Simulation summary

At the HSE06 hybrid DFT level, ordered Cd0.8Zn0.2S0.2Te0.8 in R3m shows a calculated bandgap energy of 1.16 eV.
According to r2SCAN meta-GGA, RaB2SnO6 in R-3 has a unit cell dimension a of 5.085 Å and a length of lattice vector c of 17.93 Å.
According to TASK, the neutral point defect v_Te (site 5 of 5) in ordered MoVS1.5Te2.5 in P3m1 (36-atom simulation cell) has a near-Fermi-level density of states (DOS, window half-width ≈ 0.4 eV) of 0.177 states/eV per atom, a spin polarization around the Fermi energy of 45.88 %, a net spin magnetisation per cell of 8.116 μB and a largest atomic spin magnetic moment of 2.030 μB.
At the DFT (PBEsol) level, the (10-11) surface of Fe3GaAl in R-3m (12.5 Å film) shows a specific surface energy of 2.08 J m-2.
According to HSEsol, the (11-20) surface of ordered AlP0.5Sb0.5 in R3m (8.2 Å slab) has an E_vac − E_CBM of 4.12 eV.
According to MACE-MPA-0 (machine-learned potential), a neutral Hg vacancy (site 5 of 5) in Hg5ZnTe6 in P3m1 (48-atom cell, from the pure elements) has a ΔE_f of 0.67 eV.
At the r2SCAN-L level, the (110) surface of AlZnIr2 in Fm-3m (10.6 Å slab) (remark: doubtful: it includes the strain energy of another functional's geometry) shows a specific surface energy of 2.04 J m-2.
According to DFT (PBEsol), the (010) surface of Ni2PtFe4Mn in Cm (6.8 Å slab) has a magnetic moment per atom of 2.06 Bohr magnetons per atom.
At the mBEEF level, the (100) surface of MgRb2Cl2I2 in I4/mmm (12.7 Å slab) shows a VBM depth below vacuum of 5.79 eV.
At the HSE06 hybrid DFT level, La2I5 in P2_1/m shows a calculated bandgap energy of 0.00 eV.
According to N12, Pb2IrLiO6 in R3 has a near-Fermi-level density of states (DOS, window half-width ≈ 0.4 eV) of 0.393 states/eV per atom.
At the AM05 level, the point defect Sn_Al (next to 9 Al and 3 Cr) in Al8Cr5 in R3m (1 out of 16) shows a near-Fermi-level density of states (DOS, window half-width ≈ 0.4 eV) of 0.804 states/eV per atom, a spin polarization around the Fermi energy of -3.87 %, a net spin magnetisation per cell of 3.985 μB and a largest atomic spin magnetic moment of 0.843 μB.
According to MACE-MPA-0 (machine-learned potential), Cu substituting for Zn in CoPtZn2 in Fm-3m (1 in 16) has a substitution energy E_sub of 0.63 eV.
At the PET-OMat-S (machine-learned potential) level, AlZn2Y3Mg3 in P-62m (remark: doubtful: it relaxed to a cell whose proportions differ from the given one's by over 8%) shows a B_0 of 55 GPa.
According to HSE06 hybrid DFT, the (010) surface of Pb2SrCs2Se4 in C2/m (8.6 Å slab) has a VBM depth below vacuum of 4.68 eV.
At the HSE06+D3 level, an ultrathin sheet of Sn4HfSSe9 in Cm (1L) shows a calculated E_g^dir of 1.532 eV.
According to r2SCAN meta-GGA, SnAuSbTe3 in P2_1/m (remark: doubtful: it includes the strain energy of another functional's geometry) has a heat of formation of -0.07 eV/atom.
At the DFT (PBEsol) level, Sn2SrCs2Se4 in C2/m shows a cell volume per atom of 33.9 Å³ per atom.
At the HSE06 hybrid DFT level, the (001) surface of AlW4Se8 in F-43m (5.1 Å slab) shows a near-Fermi-level density of states (DOS, window half-width ≈ 0.2 eV) of 0.369 states/eV per atom.
At the r2SCAN meta-GGA level, the (11-20) surface of ordered In0.2Ga0.8P0.2Sb0.8 in R3m (6.4 Å slab) shows a mean nearest-neighbour distance of 2.588 Å, a film thickness measured between the outermost atomic centers of 5.238 Å and a minimum nearest-neighbour distance of 2.369 Å.
According to HSE06 hybrid DFT, the (001) surface of TiHfN in C2/m (19.4 Å slab) has a calculated bandgap energy of 0.00 eV.
At the WC level, SnGa6 in P4/nbm (remark: doubtful) shows a near-Fermi-level density of states (DOS, window half-width ≈ 0.4 eV) of 0.387 states/eV per atom.
At the r2SCAN meta-GGA level, GaPd2Sr2 in Immm shows a unit cell dimension a of 4.348 Å, a unit cell dimension b of 5.853 Å, a length of lattice vector c of 9.565 Å, a theoretical density of 6.247 g/cm3, a mean nearest-neighbour distance of 2.845 Å and a minimum nearest-neighbour distance of 2.589 Å.
At the PBEsol+DMFT level, NiPd4Fe4 in I4/mmm shows a maximum long-time d-shell magnetic moment in the paramagnetic phase of 2.569 μB and a largest instantaneous d-shell magnetic moment of 2.797 μB.